We ran rev-vdW-DF2 on Se2Zr [P-3m1] (at 3 GPa) and found that its volume is 23.3 Å³ per atom.

When a 2D slab of PtSTe is calculated with DFT-LDA, the density of states within about 0.2 eV of the Fermi level is 1.143 states/eV per atom.